DFT results

When the reaction MoH(EtCp)* → MoH* + (EtCp)* on Mo(110) is calculated with rev-vdW-DF2 (remark: the saddle has no imaginary mode on a rigid slab), the Mo-C bond length in the transition state (breaking bond) is 3.32 angstrom, the Q_ads^TS (Bader, net) is -1.42 e and the ΔE_ZPE‡ for the forward reaction is 0.03 eV.